Computed values

Compound, Symmetry, Case, Method, Remark, Result
orthorhombic SnMnSc, Pnma, -, DFT (PBEsol), -, theoretical density 6.293 g/cm³; average nearest-neighbor distance 2.736 angstrom; length of lattice vector a 6.918 angstrom; unit-cell parameter b 4.175 angstrom; c-axis lattice parameter 7.989 angstrom; average distance from the Sn site to its 9 nearest neighbors 2.824 angstrom
tetragonal Al₂NaKGe₂, P4mm, under an applied pressure of 4 GPa, PET-OMAD-S (machine-learned potential), -, mean atomic volume 20.9 A^3/atom
hexagonal ReUB₃, P6₃/mmc, [112̄0] axis strained uniaxially by +2.4%, HSE06 hybrid DFT, -, E_strained − E_unstrained 10.95 meV atom⁻¹; σ_uniaxial (tensile > 0) 12.72 GPa
orthorhombic Al₂Ni₈P, Immm, -, PET-OMat-S (machine-learned potential), without LO-TO splitting, highest-frequency Γ mode without LO–TO splitting 492 cm⁻¹
monoclinic Zr₅HfC₃N₃, Cm, -, DFT-LDA, -, calculated E_g 0.00 eV
rhombohedral NbSc₂KO₆, R3, -, r2SCAN meta-GGA, -, onset energy of strong light absorption (abs. coeff. 10/μm) 4.221 eV; reflectance R at λ = 589 nm 13.74 %; refractive index n (λ = 589 nm) 2.178; extinction coefficient at 589 nm 0.000; refractive index n (λ = 193 nm) 2.280; extinction coefficient at 193 nm 1.234
hexagonal OsN₃O₃Br, P6₃mc, -, EV93, -, calculated E_g 1.24 eV
CuAlSSe, Cc, P1 order with 67% unlike pairs, HSE06 hybrid DFT, -, mean atomic volume 20.2 A^3/atom
monoclinic InCuCoSb, P2/m, cell parameters taken from CoAuInSb, r2SCAN meta-GGA, -, density of electronic states g(E) within roughly 0.2 eV on either side of the Fermi level 0.609 states/eV per atom
bromoform (CHBr₃), P6₃, under an applied pressure of 4 GPa, DFT-LDA, -, mean atomic volume 17.4 A^3/atom
cubic ZnNaRb₂F₆, Fm3̄m, -, HSE06 hybrid DFT, -, calculated E_g 0.00 eV
orthorhombic ZrGeO₄, Cmmm, -, r2SCAN meta-GGA, -, theoretical density 5.657 g/cm³; average nearest-neighbor distance 1.938 angstrom; length of lattice vector a 6.529 angstrom; unit-cell parameter b 6.682 angstrom; c-axis lattice parameter 3.066 angstrom; average distance from the Zr site to its 6 nearest neighbors 2.083 angstrom
Hg5CrNi2O8, P4/mmm, -, r2SCAN meta-GGA, -, enthalpy of formation -0.57 eV per atom
monoclinic MgAg₂SiS₂Se₂, C2, -, SCAN0, -, calculated E_g 3.10 eV
orthorhombic Ca₂CdPBi, Cmc2₁, [100] axis strained uniaxially by -2.25%, HSE06 hybrid DFT, -, length of lattice vector a 4.329 angstrom; unit-cell parameter b 17.70 angstrom; c-axis lattice parameter 7.032 angstrom; theoretical density 5.333 g/cm³; average nearest-neighbor distance 2.854 angstrom; minimum distance from Cd to its nearest neighbors 2.676 angstrom
InB3NP3, Pm, at 6 GPa, DFT (PBEsol), -, reflectance R at λ = 589 nm 39.95 %; refractive index n (λ = 193 nm) 1.611; extinction coefficient at 193 nm 2.332